Calculations on one Ar atom captured by the Al monovacancy in hexagonal Ti2AlC (space group No. 194) (Ar with 6 Ti and 6 Al neighbors) with r2SCAN yield a lowest of the three local vibrational mode energies of Ar (host atoms fixed) of 15 meV, a second-lowest of the three local vibrational mode energies of Ar (host atoms fixed) of 23 meV and a highest of the three localised-mode energies of argon (frozen host) of 23 meV.
Calculations on one argon atom captured by a single vacancy in cubic Co (cobalt) (space group No. 225) (FM state, Ar 12-fold coordinated to Co) with RPBE yield a lowest of the three local vibrational mode energies of Ar (host atoms fixed) of 16 meV, a second-lowest of the three local vibrational mode energies of Ar (host atoms fixed) of 16 meV and a highest of the three localised-mode energies of argon (frozen host) of 16 meV.
With r2SCAN, we obtain for one Ar atom captured by the N monovacancy in cubic ZrN (zirconium mononitride) (space group No. 225) (Ar with 6 Zr and 12 N neighbors) a lowest of the three local vibrational mode energies of Ar (host atoms fixed) of 29 meV, a second-lowest of the three local vibrational mode energies of Ar (host atoms fixed) of 29 meV and a highest of the three localised-mode energies of argon (frozen host) of 29 meV.